Calculated properties

| Compound | Method | Remark | Interfacial work of separation [J/m²] |
|---|---|---|---|
| Σ93 (825)[11-2] symmetric tilt grain boundary in fcc Cu | r2SCAN | not checked against measurements | 2.90 |
| Σ73 (830)[001] symmetric tilt grain boundary in fcc Ir | PBEsol | not checked against measurements | 5.09 |
| Σ13 (431)/[-111] symmetric tilt boundary in a bcc molybdenum bicrystal | RPBE | not checked against measurements | 3.90 |